Simulation summary

Within r2SCAN, an In atom (bonded to 5 O; 3.87 Å from the defect) at interstitial H (charge -1; as H on metal; nearest metals Zn at 1.8 Å, In at 1.9 Å, Zn at 3.0 Å, Zn at 3.1 Å and In at 3.2 Å) in amorphous In-Ga-Zn oxide (In:Ga:Zn = 4:2:3) (remark: such values missed their lab check, which had only other elements; a learned potential made the glass; usually not the lowest form at this charge) is found to have a ¹¹⁵In NQCC (C_Q) of 178 MHz and an asymmetry parameter η of the electric field gradient tensor of 0.32.

a free-standing (100) slab of monoclinic (P21/c) Hf<sub>0.5</sub>Zr<sub>0.5</sub>O<sub>2</sub> with 6 cation layers (Hf planes alternating with Zr planes, HF coverage: 2 per 27 Å² cell on each face) was studied in PBEsol on r²SCAN+rVV10 geometries (remark: not checked against measurements), where its γ<sub>surf</sub> (mean of both faces, relative to the crystal and free HF at 0 K) equals -0.75 J m⁻², its ΔE vs. bulk m-phase (P21/c) and free HF at 0 K equals -213.1 meV per cation and its adsorption energy per HF relative to the bare film (negative if favorable) equals -2.092 eV.

Ce-alloyed polar Pca2₁ Hf<sub>0.5</sub>Zr<sub>0.5</sub>O<sub>2</sub> with Ce on 6.25% of cation sites (zero stress, single Hf<sub>15</sub>Zr<sub>15</sub>Ce<sub>2</sub>O<sub>64</sub> SQS, single domain, axis 1 ∥ long axis, axis 3 ∥ P (fluorite reference)) was studied in HSE06 (remark: not checked against measurements), where its elastic constant C<sub>11</sub> equals 353 GPa, its elastic constant C<sub>22</sub> equals 406 GPa, its elastic constant C<sub>33</sub> equals 399 GPa, its elastic constant C<sub>23</sub> equals 134 GPa, its elastic constant C<sub>13</sub> equals 105 GPa and its elastic constant C<sub>12</sub> equals 139 GPa.

Si-doped rutile TiO<sub>2</sub> (1 Si replacing Ti in 8 formula units) (pseudomorphic (101) film on MoO<sub>2</sub>, P1 symmetry, referred to the ideal rutile axes) was studied in r²SCAN+rVV10 (remark: not checked against measurements), where its lattice parameter along the a axis equals 4.646 angstrom, its b-axis lattice constant equals 4.848 angstrom, its c lattice parameter equals 2.880 angstrom, its volume per formula unit equals 32.40 Å^3 and its largest cell-angle deviation Δθ<sub>max</sub> from 90° equals 2.8 °.

A Cl atom (bonded to Ti of the surface) of reacted SiHCl3 (split into Cl2HSi (on Si and Ti) and Cl (on Ti)) on bare C54-TiSi2(001) (coverage 0.64 per nm²) was studied in PBEsol ΔSCF on r²SCAN+rVV10 geometries (remark: its lab check passed, but had no case like this; the thin slab distorts; the surface is metastable, as it has a lower form; other products may be lower), where its Cl 2p3/2 XPS peak position on a Fermi-referenced binding-energy scale calibrated with one measured line equals 198.21 eV.

Within r²SCAN-D4//ωB97X-D3(BJ), RuI(CO)<sub>3</sub>(g) dissociating to RuI(CO)<sub>2</sub>(g) and CO(g) (remark: not checked against measurements) is found to have a bond cleavage energy at 0 K of 1.43 eV.

A Cu<sub>Zn</sub> center in wurtzite zinc oxide (P6<sub>3</sub>mc, hexagonal) (charge 0, spin 1/2, about Cs symmetry, nucleus: Zn with 4 O at 1.96 to 1.99 Å, 3.17 Å from the atom with the most spin, mean of 2 alike) was studied in DD-PBE0 on HSE06 geometries (remark: its structure isn't quite that of the measured centre), where its eQV_zz/h (⁶⁷Zn) equals -3.79 MHz and its integrated spin magnetization in the atom's Voronoi volume equals 0.001 electrons.

Within r²SCAN+rVV10, O-covered Cu(100) at a coverage of 7.9 O atoms/nm², starting from the clean surface (1.01 nm² surface cell) is found to have a total number of ruptured back bonds in the cell of 0.0.

An N atom (in C6H23HfN6Ti; bonded to 2 C and Ti; one of 3 alike) of the adsorbed product of the step Hf-N-H* + Ti(NMe2)4 → Hf-N-Ti(NMe2)3* + HNMe2 (earlier: HfCl4 binds at N-H and loses Cl as HCl, then NH3 replaces the grafted group's Cl with NH2, releasing HCl (three times)) on (0001) surface of β-Si<sub>3</sub>N<sub>4</sub> with NH<sub>2</sub> and NH coverages of 6.0 and 6.0 nm⁻² (surface coverage 0.67 nm⁻²) was studied in HSE06 ΔSCF on r²SCAN+rVV10 geometries (remark: not checked against measurements; the product may have lower forms), where its N 1s core-electron binding energy shift ΔCEBE relative to N with 2 C and Ti as bonded neighbours in Ti(NMe2)4 vapour equals -1.89 eV.

The reaction MoCp2H2 → C10H11Mo* + H* (by C-H scission; MoCp2H2 = bis(cyclopentadienyl)dihydridomolybdenum) at a full inhibitor layer of acetylacetone (enol) (bound by Hacac → C5H7O2* + ½ H2; 2.7 per nm²) on W(110) (clean surface) (1.48 nm² supercell, gas pressure 10 Pa) was studied in transition-state theory on optB88-vdW//r²SCAN+rVV10 (remark: not checked against measurements; assumes that the H is carried off; the inhibitors move aside, over an unknown barrier; with estimated vibrations), where its log10 of the site-normalised net rate (s⁻¹) at 150 °C, parallel reactions not considered equals -25.7, its log10 of the site-normalised net rate (s⁻¹) at 250 °C, parallel reactions not considered equals -21.0 and its log10 of the site-normalised net rate (s⁻¹) at 350 °C, parallel reactions not considered equals -17.8.

Within HSE06 (partly with r²SCAN force constants) + T-matrix and Boltzmann transport, La on In's site in zinc-blende InP (F-43m) (neutral, 1e20 defects/cm³, 300 K, relaxation-time approximation) (remark: the same calculation in r2SCAN missed its lab check; from a small supercell, whose images affect the defect strongly) is found to have a frequency below which phonons carry 50% of the heat of 1.8 THz and a phonon MFP at 50% thermal conductivity accumulation of 210 nm.

Within ωB97M-V//ωB97X-D3(BJ), the gas-phase dissociative ionization e⁻ + Si(OMe)3 → Si(OMe)2 + OCH3⁺ (rearranged) + 2 e⁻ (remark: not checked against measurements) is found to have a 0 K thermochemical threshold energy of 9.77 eV.

Within LDA, rutile TiO<sub>2</sub> ((110) film at +0.5% biaxial strain, space group Imma, the ideal rutile cell's axes a ≤ b) (remark: not checked against measurements; its symmetry isn't settled; undoped rutile TiO2 comes out much too soft) is found to have a P<sub>ion</sub> (formal charges) of 0.0 μC/cm2.

Within scalar-relativistic r²SCAN, a neutral B atom interacting with a neutral Br atom in vacuum (lowest-energy state found, ratio of the interatomic potential to the unscreened nuclear repulsion) (remark: not checked against measurements) is found to have a Coulomb screening function at an internuclear distance of 0.125 Å of 0.415, a Coulomb screening function at an internuclear distance of 0.15 Å of 0.359, a Coulomb screening function at an internuclear distance of 0.2 Å of 0.274, a Coulomb screening function at an internuclear distance of 0.25 Å of 0.217, a Coulomb screening function at an internuclear distance of 0.3 Å of 0.178 and a Coulomb screening function at an internuclear distance of 0.35 Å of 0.147.

A Cr<sub>Si</sub> center in quartz (silica) (P3<sub>2</sub>21, trigonal) (net spin moment: 1 μB for charge +1, 2 μB for charge 0) was studied in HISS + one-dimensional multiphonon theory with HSE06 coupling (remark: depends on where the coupling is taken; such values missed their lab check badly, and real capture can be far faster), where its σ<sub>p</sub> (direct multiphonon, 300 K, q = 0) equals 2.8e-16 cm².

Interstitial N in C (Fd-3m) (charge -1, no free-carrier scattering, 1e20 defects/cm³) was studied in r²SCAN + T-matrix and Boltzmann transport (remark: this method missed its lab check on dopants that give free carriers), where its mean phonon scattering rate at 4 THz due solely to defect-induced IFC changes equals 0.094 ns⁻¹, its mean phonon scattering rate at 6 THz due solely to defect-induced IFC changes equals 0.54 ns⁻¹, its mean phonon scattering rate at 8 THz due solely to defect-induced IFC changes equals 2.2 ns⁻¹, its mean phonon scattering rate at 12 THz due solely to defect-induced IFC changes equals 19 ns⁻¹, its mean phonon scattering rate at 16 THz due solely to defect-induced IFC changes equals 73 ns⁻¹ and its mean phonon scattering rate at 24 THz due solely to defect-induced IFC changes equals 84 ns⁻¹.

A Ga atom (bonded to 3 N at 1.87 Å; 2.2 Å from the defect's centre; 1.3 Å into the GaN from the interface at the Ga face (0001) of GaN) at an O vacancy (charge +2; 0.8 Å into the amorphous Al2O3 from the interface at the Ga face (0001) of GaN) in a stack of Al<sub>2</sub>O<sub>3</sub>/GaN(0001) was studied in HSE06 ΔSCF (remark: atoms' shifts narrowly missed their lab check; one small model of the interface; the glass has partly ordered; includes a wider rearrangement of the stack), where its Ga 2p BE shift (reference: mean line position inside defect-free GaN) equals 1.65 eV.

Within a collision-limit estimate on PBE0-D3(BJ), the gas-phase reaction Sn(NEtMe)4 → Sn(NEtMe)3 + NEtMe (remark: not checked against measurements) is found to have a log10(k∞,max/s⁻¹) at 200 °C of -3.1, a log10(k∞,max/s⁻¹) at 300 °C of 1.1 and a log10(k∞,max/s⁻¹) at 400 °C of 4.0.

the first transition state in the aqueous cleavage of the Si-Cl bond of Si(OSiH3)(OH)2-Cl (a cluster model of SiO2 with leftover Cl) by acid hydrolysis with H3O⁺ (3 further explicit waters, etchant at 1 mol/L, associative path; at this point: Si-O forms) was studied in B3LYP-D4/C-PCM, where its interatomic distance r(Si-Cl) for the bond to the departing group equals 2.145 angstrom, its imag. freq. (abs. value) equals 157 cm-1, its d(Si–O) of the forming bond equals 2.283 angstrom and its angle between the incoming and leaving groups at the reaction center equals 178 °.

Within r2SCAN, the surface vacancy V_Sc on L1_2-structured Al<sub>3</sub>Sc(211) with both Al and Sc in the top layer (bulk-terminated, minimum-surface-energy termination) (remark: not checked against measurements) is found to have an effective formation energy, measured from the perfectly stoichiometric bulk crystal at 300 °C of 0.64 eV.

An O atom (bonded to 4 In at 2.12 to 2.28 Å) in amorphous In-Ga-O with In:Ga = 3:1 (undefected host, quenched structure no. 3) was studied in r²SCAN with semicore states (remark: such values missed their lab check; a learned potential made the glass), where its ¹⁷O NMR quadrupolar coupling parameter C_Q equals -1.95 MHz.

the gas-phase dissociation GaH(NH2)2 → Ga(NH2)2 + H was studied in CCSD(T)//ωB97X-D3(BJ) (remark: not checked against measurements), where its bond cleavage energy at 0 K equals 3.59 eV.

Within RPBE, Zn at the [1-10] Σ19 (116) symmetric tilt grain boundary in bcc Mo (0.61 nm² per solute atom) (remark: only its sign in r2SCAN was checked against measurements) is found to have a change in ideal work of separation per segregant atom, Rice-Wang thermodynamic model, segregant at its most favourable site on either fracture surface (negative if embrittling) of -0.93 eV.

the reaction CH3C(O)O* + O* → CH2C(O)O* + OH* on Ir(111) was studied in rev-vdW-DF2, where its C-H bond length in the transition state (breaking bond) equals 2.17 angstrom, its r(H···O) of the newly forming bond in the transition structure equals 1.00 angstrom, its ν<sub>imag</sub> of the transition state (magnitude, slab frozen) equals 69 cm-1, its net atomic Bader charges summed over the adsorbate in the transition state equals -1.20 e and its ΔZPE‡ (forward) equals -0.08 eV.